Calculated properties

RPBE ΔSCF on r²SCAN+rVV10 geometries predicts that a Cl atom (bonded to Mo, and to Ni of the surface) of intact adsorbed MoCl5 on clean NiSi(010) slab (Miller indices referred to the Pnma cell with b shortest) (coverage = 0.89/nm2) (remark: its lab check passed, but had no case like this; the thin slab distorts; the surface is metastable, as it has a lower form; partly dissociated, with a bond stretched by over 18%; at best metastable, as a reacted form is lower) has a binding energy of the Cl 2p3/2 photoemission line (zero at the Fermi level, calibrated using one measured line) of 198.42 eV.